Compound; System; Method; Remark; Energy of the final state relative to the neutral passivated site alone and an electron at the conduction edge of Si [eV]
Si dangling bond bonded to two O atoms and one Si atom near the interface between SiO2 and Si(001) in model 2; 0.9 Å into the amorphous SiO2 from interface 1, total charge -1, reaction: Si-H → bare Si + H in a nearby bond; HISS; "one path at one site in one model; the bonds that change differ from those named; the same calculation in HSE06 missed its lab check"; 2.99